Computed values

WGe2 (tungsten germanide) in I4/mmm, bismuth at the germanium position, substitution level 1/18; DFT-PBEsol; ΔE_sub: 2.55 eV
Mg5Zn2O7 (magnesium zinc oxide) in C2/m, indium at the zinc position, substitution level 1/6; r2SCAN+D3(BJ)-ATM (remark: doubtful: it includes the strain energy of another functional's geometry); ΔE_sub: 2.73 eV
InCuGa2O4 (indium copper gallium oxide) in P-6m2, mercury at the gallium position, substitution level 1/8; MACE-MPA-0 (machine-learned potential); ΔE_sub: 5.09 eV
ordered W0.5Mo0.5Se2 in P-6m2, bismuth at the molybdenum position, 1-in-4 doping, with +2.4% equibiaxial strain parallel to (0001); PBE+D3(BJ); ΔE_sub: 4.80 eV
ordered Sn0.25Si0.75O2 in Immm, bismuth at the tin position, substitution level 1/4; MACE-MPA-0 (machine-learned potential); ΔE_sub: 3.75 eV
MnBi2Se2Te2 in P1, sulfur at the selenium position (next to 3 Bi), substitution level 1/8; DFT (LDA) (remark: doubtful: it includes the strain energy of another functional's geometry); ΔE_sub: -0.10 eV
Nb6AsP5 in C2, tungsten at the niobium position (site 4 of 4), substitution level 1/30; DFT-PBE; ΔE_sub: 1.08 eV
β-NaFeO2-type MgSiN2, zinc at the magnesium position, substitution level 1/8; MACE-MPA-0+D3(BJ) (machine-learned potential); ΔE_sub: 1.65 eV
ordered Sb2Se1.5Te1.5 in P-1, bromine at the selenium position (3-fold site), substitution level 1/9; PBEsol+D3(BJ) (remark: doubtful: it includes the strain energy of another functional's geometry); ΔE_sub: 0.11 eV
InGaAl2P4 (indium gallium aluminum phosphide) in R3m, lead at the aluminum position (site 1 of 2), substitution level 1/8; PET-OMat-S (machine-learned potential); ΔE_sub: 2.15 eV
Sn2S3Se in Imm2, Cl substituting for Se, 1 in 4; MACE-MPA-0+D3(BJ) (machine-learned potential); ΔE_sub: -0.83 eV
HfNbAlC (hafnium niobium aluminum carbide) in P-3m1, nitrogen at the carbon position (next to 6 Hf), substitution level 1/8; DFT-PBE (remark: doubtful: it includes the strain energy of another functional's geometry); ΔE_sub: -1.77 eV
ScIn2AlO6 (scandium indium aluminum oxide) in R3, zinc at the aluminum position, substitution level 1/4; MACE-MPA-0 (machine-learned potential); ΔE_sub: 4.88 eV
SnGeSiN4 in Pm, bismuth at the tin position (site 1 of 2), substitution level 1/4; DFT-PBEsol; ΔE_sub: 2.97 eV
Ba6N2SbBi in P-6m2, O substituting for N, 1 in 6; DFT-PBEsol (remark: doubtful: it includes the strain energy of another functional's geometry); ΔE_sub: -3.35 eV
GaAlO3 (gallium aluminum oxide) in R32, nitrogen at the oxygen position (site 1 of 2), substitution level 1/24; SevenNet-l3i5 (machine-learned potential); ΔE_sub: 5.04 eV